Formula & Symmetry & System & Method & Electronic band gap used (HSE06 hybrid functional, spin-orbit effects included) [eV] \\
\hline
Ba3TaP3O & No. 62 & - & r2SCAN's bands fitted to HSE06's (with spin-orbit coupling) & 1.74 \\
Al2GeS & No. 122 & - & r2SCAN's bands fitted to HSE06's (with spin-orbit coupling) & 1.76 \\
SrSn3S4 & No. 6 & - & r2SCAN's bands fitted to HSE06's (with spin-orbit coupling) & 1.04 \\
mercurous tungstate (Hg2WO4) & No. 15 & temperature: 900, bands: hse06, carriers: holes, doping: 19 & r2SCAN's bands fitted to HSE06's (with spin-orbit coupling) & 2.76 \\
(C5H5NBr)(BF4) & No. 15 & - & r2SCAN's bands fitted to HSE06's (with spin-orbit coupling) & 4.77 \\
lanthanum fluoride (LaF3) & No. 194 & - & r2SCAN's bands fitted to HSE06's (with spin-orbit coupling) & 9.45 \\
SrSnBr4 & No. 12 & - & r2SCAN's bands fitted to HSE06's (with spin-orbit coupling) & 3.25 \\
CaAg2S2 & No. 164 & - & r2SCAN's bands fitted to HSE06's (with spin-orbit coupling) & 1.87 \\
BaIn4Se7 & No. 31 & - & r2SCAN's bands fitted to HSE06's (with spin-orbit coupling) & 2.02 \\
MgCN2 & R-3m & - & r2SCAN's bands fitted to HSE06's (with spin-orbit coupling) & 5.05 \\
Cu2CdGeSeS3 & Cm & - & r2SCAN's bands fitted to HSE06's (with spin-orbit coupling) & 1.45 \\
Ag2GaBS4 & I-4 & - & r2SCAN's bands fitted to HSE06's (with spin-orbit coupling) & 2.77 \\
stannite copper zinc germanium sulfide & No. 121 & temperature: 300, bands: hse06, carriers: electrons, doping: 19 & r2SCAN's bands fitted to HSE06's (with spin-orbit coupling) & 1.70 \\
AlSiS & No. 166 & - & r2SCAN's bands fitted to HSE06's (with spin-orbit coupling) & 1.47 \\
barium diuranate (BaU2O7) & No. 141 & - & r2SCAN's bands fitted to HSE06's (with spin-orbit coupling) & 3.64 \\
K2Ni3Se4 & No. 70 & - & r2SCAN's bands fitted to HSE06's (with spin-orbit coupling) & 1.64 \\
Li2HgSnTe4 & No. 121 & - & r2SCAN's bands fitted to HSE06's (with spin-orbit coupling) & 1.01 \\
Sr3In2P4 & No. 58 & temperature: 600, bands: hse06, carriers: electrons, doping: 19 & r2SCAN's bands fitted to HSE06's (with spin-orbit coupling) & 1.33 \\
K2AgTaTe4 & No. 70 & - & r2SCAN's bands fitted to HSE06's (with spin-orbit coupling) & 1.96 \\
zinc-blende cadmium sulfide & No. 216 & temperature: 300, bands: hse06, carriers: holes, doping: 19 & r2SCAN's bands fitted to HSE06's (with spin-orbit coupling) & 2.12 \\
La3AlS6 & No. 36 & - & r2SCAN's bands fitted to HSE06's (with spin-orbit coupling) & 3.09 \\
CsLa2CuSe4 & No. 63 & - & r2SCAN's bands fitted to HSE06's (with spin-orbit coupling) & 1.81 \\
BaPo & Fm-3m & - & r2SCAN's bands fitted to HSE06's (with spin-orbit coupling) & 1.31 \\
Ba2YGaTe5 & No. 36 & - & r2SCAN's bands fitted to HSE06's (with spin-orbit coupling) & 0.82 \\